DFT results

Compound, Space group, Case, Functional, Remark, Result
NaScGe2O6 pyroxene, -, -, r²SCAN, -, number of electrons in occupied 3d states per Sc atom 1.2; centre of gravity of the occupied Sc 3d states with respect to the top of the valence band -2.34 eV; number of electrons in occupied 4s states per Ge atom 0.5; centre of gravity of the occupied Ge 4s states with respect to the top of the valence band -6.90 eV; number of electrons in occupied 4p states per Ge atom 1.0; centre of gravity of the occupied Ge 4p states with respect to the top of the valence band -3.72 eV
tetragonal Sr2Zn4AlSi3, P-4m2, -, r²SCAN, -, "free-carrier plasma energy without interband screening 4.23 eV; minimum principal-axis bare plasma energy ħω_p,min 1.49 eV; lowest-energy plasmon 13.53 eV; absorptance averaged over the solar spectrum in the opaque limit 47 %; luminous transmittance of a 10 nm thick film 21 %; width of the hyperbolic frequency range 0.23 eV"
tetragonal Mg2Co2Sn, P4/mbm, -, r²SCAN, -, Co spin moment magnitude (with SOC) 1.52 μB
orthorhombic CaCo2PtSi2, Imma, -, r²SCAN, -, average partial charge on calcium by Bader partitioning 1.40 e; average partial charge on cobalt by Bader partitioning -0.46 e; average partial charge on platinum by Bader partitioning -1.33 e; average partial charge on silicon by Bader partitioning 0.43 e
tetragonal FeRh2Pt, P4/mmm, -, r²SCAN, -, formation energy -0.21 eV per atom
rhombohedral Ag6ClF7, R3, -, HSE, -, computed minimum direct band gap 0.29 eV; computed E_gap with SO coupling 0.17 eV; computed E_g^dir (with SOC) 0.22 eV
orthorhombic Ti3GaC, Cmmm, -, r²SCAN, "metallic, and in good metals electrons carry most of the heat", Pugh's ratio B/G 1.82; longitudinal sound velocity v_L 7.03 km s⁻¹; shear wave velocity 3.96 km s⁻¹; v_m 4.40 km s⁻¹; Debye temperature θ_D 539 K; minimum lattice contribution to the thermal conductivity 1.4 W m⁻¹ K⁻¹
tetragonal Fe4Ni15As, P4/mmm, -, r²SCAN, -, number of electrons in occupied 4p states per As atom 3.8; centroid of the occupied As 4p PDOS (E_F = 0) -5.68 eV
MnPt5As, P4/mmm, -, r²SCAN, -, number of electrons in occupied 3d states per Mn atom 5.4; centroid of the occupied Mn 3d PDOS (E_F = 0) -2.81 eV; number of electrons in occupied 5d states per Pt atom 9.0; centroid of the occupied Pt 5d PDOS (E_F = 0) -3.32 eV; number of electrons in occupied 4s states per As atom 1.6; centroid of the occupied As 4s PDOS (E_F = 0) -12.66 eV
FeNi9Ga2, P4/mmm, -, r²SCAN, -, intraband plasma frequency 4.10 eV; Fermi-surface rms average of v_F 3.95 ×10⁵ m/s; product of resistivity and mean free path 13.9 ×10⁻¹⁶ Ω m²; minimum plasma energy ħω_p 3.84 eV; ħω_p (max) 4.22 eV; ρ_0λ along the best axis 13.2 ×10⁻¹⁶ Ω m²
orthorhombic La2Ag2Si3, Cmcm, -, r²SCAN, -, ε_2^inter(0.5 eV) 39; ε_2^inter(0.75 eV) 27; ε_2^inter(1 eV) 19; ε_2^inter(1.25 eV) 18; ε_2^inter(1.5 eV) 19; ε_2^inter(2 eV) 22
cubic NaBaBiZrO6, F-43m, -, r²SCAN, -, nearest-neighbour bond length d(Bi–O) 2.08 Å; nearest-neighbour bond length d(Zr–O) 2.08 Å; nearest-neighbour bond length d(Ba–O) 2.94 Å; nearest-neighbour bond length d(Na–O) 2.94 Å
MgCdSe2, Pc, -, r2SCAN+rVV10, -, average partial charge on magnesium by Bader partitioning 1.65 e; average partial charge on cadmium by Bader partitioning 0.81 e; average partial charge on selenium by Bader partitioning -1.23 e
monoclinic Na3Ce2ThS6, C2/m, -, r²SCAN, -, DOS at the Fermi level 0.60 per eV per atom
monoclinic YScSe3, C2/m, -, r2SCAN+rVV10, -, Pugh's ratio B/G 1.52; longitudinal sound velocity v_L 4.48 km s⁻¹; shear wave velocity 2.65 km s⁻¹; v_m 2.94 km s⁻¹; Debye temperature θ_D 296 K; minimum lattice contribution to the thermal conductivity 0.62 W m⁻¹ K⁻¹
monoclinic Ca2ScSbO6, C2/m, 121Sb Mössbauer spectrum, r²SCAN, -, Sb Mössbauer isomer shift with respect to InSb 8.64 mm/s; electric quadrupole interaction parameter eQV_zz for antimony 0.45 mm/s; principal EFG component V_zz at the Sb site -1.03 ×10²¹ V/m²; EFG asymmetry (Sb) 0.55
monoclinic CmTiO3Cl, C2/m, -, r2SCAN shifted to the HSE06 gap, -, energy at which direct absorption first reaches 1 per micrometre 4.62 eV; computed offset of the absorption onset above the band gap 0.14 eV; energy at which direct absorption first reaches 10 per micrometre 5.17 eV; α at 589 nm (direct transitions only) 0.00 per μm; maximum theoretical PV efficiency for a 0.5-micrometer-thick absorber (direct absorption only) 0.0 %
C24H30N8NiO12, P-1, -, HSE, -, computed minimum direct band gap 0.92 eV
triclinic C15H11Cl2NOS, P-1, -, r2SCAN+rVV10, -, hole mass m_h at 9 degrees from [10−1] 4.3 m₀; hole mass m_h at 24 degrees from [1−11] 13 m₀
tetragonal Nb4Ir5Sb5, I-4, -, r²SCAN, -, average partial charge on niobium by Bader partitioning 1.44 e; average partial charge on iridium by Bader partitioning -1.40 e; average partial charge on antimony by Bader partitioning 0.25 e
trigonal Y3Ag2Au, P-3m1, -, r²SCAN, -, number of electrons in occupied 4d states per Y atom 2.1; centroid of the occupied Y 4d PDOS (E_F = 0) -2.15 eV; number of electrons in occupied 4d states per Ag atom 9.7; centroid of the occupied Ag 4d PDOS (E_F = 0) -5.27 eV; number of electrons in occupied 5d states per Au atom 9.6; centroid of the occupied Au 5d PDOS (E_F = 0) -5.03 eV
Ca2Rh2Sn, C2/c, -, r²SCAN, -, DOS at the Fermi level 0.41 per eV per atom
monoclinic C4H10CuN12, P2_1/c, -, HSE, -, computed electronic band gap 3.50 eV
tetragonal ZrPt7Ge2, I4/mmm, -, r²SCAN, -, N(E_F) with SOC 0.26 per eV per atom